Calculated properties

bare Ru(0001) slab, reaction C4H9S* + H2 → BuSH + H* at a full inhibitor layer of butanethiol (bound by BuSH → C4H9S* + ½ H2; 5.7 per nm²), 1.57 nm² supercell, gas pressure 10 Pa by transition-state theory on r2SCAN+rVV10 (remark: this method missed its lab check on layers' densities and losses; a higher saddle may lie on the way; a lower path may exist; the saddle may be that of another motion) -> common logarithm of the rate coefficient for the reverse process (per second) at 250 °C 11.6, log10 of the reactive sticking coefficient at 250 °C -11.4